crystal; space group; system; functional; remark; result
hafnium germanate; I41/amd, #141; -; PET-OMAD-S (machine-learned potential); -; "elastic constant C44 89.64 GPa; highest zone-centre vibration of the computed cell 888.6 cm⁻¹; Poisson's ratio (Hill average) 0.316; longitudinal speed of sound in a polycrystal 6.580 km/s; transverse speed of sound in a polycrystal 3.416 km/s; elastic Debye temperature 504.1 K"
KIF2; P63/mmc, #194; -; PET-MAD-S 1.6 (machine-learned potential); -; formation energy -2.07 eV/atom
ZrMn4Cu; F-43m, #216; -; PBEsol+DMFT; -; "largest lasting moment of a d shell in the paramagnet 0.766 μB; largest instantaneous moment of a d shell 2.189 μB; mass enhancement of the quasiparticles 1.861"
CdY2Ag; P4/mmm, #123; -; HSE06; -; lowest optical phonon at the zone centre (negative if imaginary) 73.21 cm⁻¹
Ga4PAs3; P-43m; -; PBEsol; -; volume 22.0 Å³/atom
Rb2CsKAg4Se4; C2/m, #12; -; PBEsol; -; volume 29.0 Å³/atom
BaMgIn3; I-4m2, #119; (001) plane strained biaxially by +0.5%; vdW-DF-C09; -; "density of states within about 0.2 eV of the Fermi level 0.329 states/eV per atom; energy relative to the unstrained cell 0.397 meV/atom; mean in-plane stress, positive in tension 0.330 GPa"
RuAu; Fddd, #70; -; PET-OMat-S (machine-learned potential); -; volume 15.6 Å³/atom
Pt5Zn3; R-3m; -; r2SCAN; -; volume 14.6 Å³/atom
CsMgAgO2; Cmme, #67; -; r2SCAN+D3(BJ); -; "mean electronic relative permittivity 3.861; long-wavelength refractive index (mean over directions) 1.965"
Ga2STe2; Imm2, #44; -; r2SCAN; without LO-TO splitting; highest zone-center phonon 371 cm-1
MgZn4; I4/m; -; HSE06; doubtful: it includes the strain energy of another functional's geometry; formation energy 0.02 eV/atom
SrPt3Ga2; P6/mmm; -; TM; -; computed band gap 0.00 eV
Mg4ZnCd3In4; P-43m, #215; -; PBEsol; without LO-TO splitting; highest zone-center phonon 205 cm-1
La4GeP; P4/mmm, #123; -; r2SCAN; -; "density of states within about 0.2 eV of the Fermi level 0.700 states/eV per atom; Drude plasma energy (mean over directions) 3.057 eV; Drude plasma energy (in the basal plane) 3.046 eV; Drude plasma energy (along c) 3.080 eV; resistivity times mean free path, ρλ (mean over directions) 21.45 10⁻¹⁶ Ω m²; resistivity times mean free path, ρλ (in the basal plane) 21.50 10⁻¹⁶ Ω m²"
Ag4Zn2Si2Se3S5; P1, #1; uniaxially strained by +4.5% along [100]; r2SCAN; -; "lattice constant a 6.795 Å; lattice constant b 6.648 Å; lattice constant c 7.930 Å; density 4.708 g/cm³; mean distance to the nearest neighbour 2.302 Å; shortest distance from Ag to its first shell of neighbours 2.543 Å"
YLuO3; R32, #155; -; HSE06+BSE; -; refractive index at 589 nm with excitons 2.058
Ti4Se5; I4/m, #87; -; GFN1-xTB (tight binding); -; volume 19.8 Å³/atom
KCaClBr2; Cmcm, #63; -; GW (G0W0 from HSE06); -; computed band gap 7.51 eV
La2PTe; R-3m; on the lattice of La2AsTe; r2SCAN; without LO-TO splitting; highest zone-center phonon 237 cm-1
BeCdSi2As4; I-4, #82; uniaxially strained by -1.5% along [001]; TASK; -; computed band gap 1.97 eV
Sr2RuH6; Fm-3m, #225; (001) plane strained biaxially by +2%; HSE06; -; computed band gap 3.62 eV
SrZnSn; P63/mmc; -; PET-OMAD-S (machine-learned potential); -; bulk modulus 41 GPa
LaScCuSi2; I-4m2; -; HSE06; doubtful: it includes the strain energy of another functional's geometry; formation energy -0.67 eV/atom
Cu2TeI3Br3; P1, #1; -; HSE06+D3(BJ); doubtful: this method may have relaxed the cell to another structure than the given one; electron effective mass 1.72 m_e
PtAl7; P2/m, #10; -; r2SCAN; -; density of states within about 0.2 eV of the Fermi level 0.344 states/eV per atom
rock-salt ZrN; Fm-3m; -2.4% biaxial strain in the (111) plane; r2SCAN; doubtful; energy relative to the unstrained cell 19.51 meV/atom
cubic Sr2Si; Fm-3m; -; PBEsol; -; computed band gap 0.24 eV
NbZr2CN2; Imm2, #44; -; r2SCAN; -; computed band gap 0.00 eV
YTaC2; R-3m, #166; -; HSE12; -; volume 13.0 Å³/atom
Sn3S2Se2Te2; P3m1, #156; -; BEEF-vdW; -; density of states within about 0.2 eV of the Fermi level 0.315 states/eV per atom
Na2ZnSiS2Se2; Fmm2; +2.4% biaxial strain in the (010) plane; WC; -; volume 24.9 Å³/atom